DFT results

VNbS4 (P-6m2), Co substituting for V, 1 in 4
functional: vdW-DF-C09
remark: doubtful: it includes the strain energy of another functional's geometry
substitution energy: 1.81 eV

ordered Ti0.5Hf0.5O2 (F-43m), Er incorporated on the Hf sublattice, 1 in 4
functional: GGA-PBEsol
substitution energy: 3.21 eV